Calculated properties

tetragonal MnLaSbTe (001) [P4/nmm] by r2SCAN+rVV10 -> WF 3.75 eV